{"compound": "FeB-type PtY(010) surface", "space_group": "Pnma", "system": "6.7 Å film", "method": "PBEsol", "mean distance to the nearest neighbour [Å]": 2.815, "distance between the film's outermost nuclei [Å]": 4.262, "shortest distance between two atoms [Å]": 2.776}
{"compound": "Sn5Si4C3", "space_group": "Cm", "method": "PBE", "volume [Å³ per atom]": 20}
{"compound": "ordered PbS₀.₇₅Se₀.₂₅(101̄0) surface", "space_group": "R3̄m", "system": "4.9 Å film", "method": "revPBE", "computed band gap [eV]": 1.5}
{"compound": "GeSi3", "space_group": "P3m1", "system": "(11-20) surface, 7.8 Å film, hydrogen-capped", "method": "PBE", "electron affinity [eV]": 3.2}
{"compound": "barium hafnium zirconium oxide (Ba₂HfZrO₆)", "space_group": "P4/mmm", "system": "Sr_{Ba} defect, 1 in 6", "method": "r²SCAN", "substitution energy [eV]": 0.2}
{"compound": "HfTi₂CN₂(010) surface", "space_group": "Imm2", "system": "4.3 Å film", "method": "PBEsol", "work function [eV]": 2.8}
{"compound": "LiZn", "system": "(111) film, about 11 Å thick, with Cu for the outermost Li", "method": "PBE", "mean distance to the nearest neighbour [Å]": 2.495, "height between the outermost atoms [Å]": 8.666, "distance from a replaced site to the nearest atom of the rest of the film [Å]": 2.328}
{"compound": "BiSbSe₃", "system": "v_{Sb}[0] defect in a sheet, 35-atom cell, from the pure elements", "method": "LDA", "defect formation energy [eV]": 2.5}
{"compound": "SnGePBr", "system": "isolated sheet", "method": "HSEsol", "computed band gap [eV]": 1.2}
{"compound": "Cs₂FI", "space_group": "P4/mbm", "system": "S_{I} defect, 1 in 8", "method": "SevenNet-l3i5 (machine-learned potential)", "substitution energy [eV]": 2.4}
{"compound": "sodium ytterbium sulfide (NaYbS₂)", "space_group": "R3̄m", "system": "(112̄0) surface, 7.8 Å film", "method": "LAK", "remark": "doubtful: it includes the strain energy of another functional's geometry", "surface energy [J/m²]": 0.9}
{"compound": "tin titanium oxide (SnTi₂O₆)", "space_group": "C2", "method": "PBEsol", "lattice constant a [Å]": 9.860, "lattice constant b [Å]": 5.558, "lattice constant c [Å]": 6.161}